Calculated properties

TaSiC2 (space group P3m1), +0.75% [11-20]/[1-100] shear strain by PET-OMAD-S (machine-learned potential) => energy relative to the unstrained cell 0.297 meV/atom, shear stress 0.961 GPa
Sr2PbSnO6 (space group C2/m) by MACE-MPA-0 (machine-learned potential) => formation energy -2.1 eV/atom